Computed values

compound & case & method & remark & activation barrier from the adsorbed reactant [eV] \\
\hline
BBB* → B2* + B* on the Si-terminated CoSi$_{2}$(111) surface & - & r²SCAN+rVV10//rev-vdW-DF2 & the same calculation in rev-vdW-DF2 missed its lab check; a pose that displaces a surface atom is lower; the saddle has no imaginary mode on a rigid slab; the surface itself rearranges; a lower path, on which other bonds change too, may exist & 0.76 \\
reaction Al(iPr-amd)(C2H5)* → Al(iPr-amd)* + C2H5* on Al/Ni-terminated NiAl(110) & iPr-amd: N,N'-diisopropylacetamidinate & rev-vdW-DF2 & this method missed its lab check & 0.66 \\